1. amorphous TiO2 surface bearing 4.1 OH groups per nm², reaction [C2H5O]* + MoO2Cl2 → Cl* + [C2H5O]MoO2Cl at a full inhibitor layer of ethanol (bound by EtOH + OH* → C2H5O* + H2O; 4.1 per nm²), 1.46 nm² periodic slab, gas held at 10 Pa: transition-state theory on optB88-vdW//r2SCAN+rVV10 (remark: not checked against measurements; in the adsorbed product the ligand only bridges to the surface; no saddle was found; one patch of a glass that a learned potential made; the products lie above the transition state; with estimated vibrations) log10 of the net rate per site in s⁻¹, ignoring competing reactions (250 °C) 4.1, log10 of the net rate per site in s⁻¹, ignoring competing reactions (400 °C) 4.1, log10 of the net rate per site in s⁻¹, ignoring competing reactions (550 °C) 4.0
2. clean TiN (100) facet, reaction Mo(NtBu)2(NMe2)2 → Mo(NtBu)2(NMe2)* + NMe2* (Mo(NtBu)2(NMe2)2 = bis(tert-butylimido)bis(dimethylamido)molybdenum) at a full inhibitor layer of butanethiol (bound by BuSH → C4H9S* + ½ H2; 5.6 per nm²), less one molecule per cell,, 1.78 nm² periodic slab, gas held at 10 Pa: transition-state theory on optB88-vdW//r2SCAN+rVV10 (remark: not checked against measurements; a surface atom is drawn up, over an unknown barrier; from a constrained structure, not a true saddle; its electronic state is in doubt; the final products' energy is unknown; the reference layer relaxed to a lower form; with estimated vibrations) log10 of the net rate per site in s⁻¹, ignoring competing reactions (150 °C) -62.8, log10 of the net rate per site in s⁻¹, ignoring competing reactions (250 °C) -52.2, log10 of the net rate per site in s⁻¹, ignoring competing reactions (350 °C) -45.0
3. amorphous SiO2 surface bearing 4.1 OH groups per nm², reaction [C4H9O3P]H* + HfI4 → [C4H9O3P]HfI3* + HI at a full inhibitor layer of butylphosphonic acid (bound by BuPO3H2 + OH* → PC4H10O3* + H2O; 3.4 per nm²), 1.45 nm² periodic slab, gas held at 10 Pa: transition-state theory on HSE06-D3(BJ)//r2SCAN+rVV10 (remark: not checked against measurements; a chelated product may be lower; one patch of a glass that a learned potential made; the slab has a lower form; with estimated vibrations) log10 of the net rate per site in s⁻¹, ignoring competing reactions (150 °C) 4.0, log10 of the net rate per site in s⁻¹, ignoring competing reactions (250 °C) 3.9, log10 of the net rate per site in s⁻¹, ignoring competing reactions (350 °C) 3.9
4. amorphous HfO2 surface bearing 6.7 OH groups per nm², reaction [C6H6N]* + MoO2Cl2 → Cl* + [C6H6N]MoO2Cl at a full inhibitor layer of aniline (bound by aniline + OH* → C6H6N* + H2O; 4.2 per nm²), less one molecule per cell,, 1.19 nm² periodic slab, gas held at 10 Pa: transition-state theory on r2SCAN+rVV10 (remark: not checked against measurements; from a constrained structure, not a true saddle; in the adsorbed product the ligand only bridges to the surface; one patch of a glass that a learned potential made; the constraint may raise the top; with estimated vibrations) log10 of the net rate per site in s⁻¹, ignoring competing reactions (250 °C) -1.0, log10 of the net rate per site in s⁻¹, ignoring competing reactions (400 °C) -1.1, log10 of the net rate per site in s⁻¹, ignoring competing reactions (550 °C) -1.1
5. bare W(110), reaction CoCp(CO)2 → C7H4CoO2* + H* (by C-H scission; CoCp(CO)2 = dicarbonyl(cyclopentadienyl)cobalt), 1.13 nm² cell, gas at 10 Pa: transition-state theory on r2SCAN+rVV10 (remark: this method missed its lab check on sticking probabilities; assumes that the H is carried off; the adsorbed molecule has a nearly broken bond; with estimated vibrations) log10 of the net rate per site in s⁻¹, ignoring competing reactions (150 °C) 1.2, log10 of the net rate per site in s⁻¹, ignoring competing reactions (250 °C) 3.5, log10 of the net rate per site in s⁻¹, ignoring competing reactions (350 °C) 4.2, log10 of the net rate per site in s⁻¹, ignoring competing reactions (450 °C) 4.2
6. amorphous Al2O3 with 7.2 OH per nm², reaction O-H* + MoO2Cl2 → O-MoO2Cl* + HCl at a full inhibitor layer of butylamine (bound by BuNH2 + OH* → C4H10N* + H2O; 3.6 per nm²), 1.11 nm² cell, gas at 10 Pa: transition-state theory on optB88-vdW//r2SCAN+rVV10 (remark: not checked against measurements; an unconfirmed saddle; one patch of a glass that a learned potential made; the separated products may be too high; the slab has a lower form; with estimated vibrations) log10 of the net rate per site in s⁻¹, ignoring competing reactions (250 °C) 2.5, log10 of the net rate per site in s⁻¹, ignoring competing reactions (400 °C) 1.8, log10 of the net rate per site in s⁻¹, ignoring competing reactions (550 °C) 1.3
7. bare Mo(110) slab, reaction [CH3O3S]* + Mo(CO)6 → [CH3O3S]Mo(CO)5* + CO at a full inhibitor layer of methanesulfonic acid (bound by MeSO3H → CH3SO3* + ½ H2; 5.9 per nm²), 1.54 nm² periodic slab, gas held at 10 Pa: transition-state theory on rev-vdW-DF2//r2SCAN+rVV10 (remark: not checked against measurements; with estimated vibrations) log10 of the net rate per site in s⁻¹, ignoring competing reactions (150 °C) -15.3, log10 of the net rate per site in s⁻¹, ignoring competing reactions (250 °C) -13.1, log10 of the net rate per site in s⁻¹, ignoring competing reactions (350 °C) -11.5
8. Cu2O(100) with bridging OH at an areal density of 5.6/nm², standing in for copper's native oxide, reaction Hf(NMe2)4 → Hf(NMe2)3* + NMe2* (Hf(NMe2)4 = tetrakis(dimethylamido)hafnium) at a full inhibitor layer of aniline (bound by aniline + OH* → C6H6N* + H2O; 4.2 per nm²), 1.43 nm² periodic slab, gas held at 10 Pa: transition-state theory on HSE06-D3(BJ)//r2SCAN+rVV10 (remark: not checked against measurements; from a constrained structure, not a true saddle; the final products' energy is unknown; with estimated vibrations) log10 of the net rate per site in s⁻¹, ignoring competing reactions (150 °C) -68.1, log10 of the net rate per site in s⁻¹, ignoring competing reactions (250 °C) -56.1, log10 of the net rate per site in s⁻¹, ignoring competing reactions (350 °C) -48.0